| compound | system | functional | remark | NQCC C_Q for ¹⁷O [MHz] |
|---|---|---|---|---|
| amorphous InGaZnO4 with a low mass density of 5.24 g cm⁻³ | O atom (bonded to 3 In and 1 Zn; 3.33 Å from the defect) at an O vacancy (charge 0; the missing O was bonded to 2 In and 1 Ga; nearest metals In at 2.4 Å, In at 2.5 Å, Ga at 3.1 Å, Ga at 3.4 Å and In at 3.5 Å) | HSE06 on r2SCAN geometries | such values missed their lab check; a learned potential made the glass | 3.10 |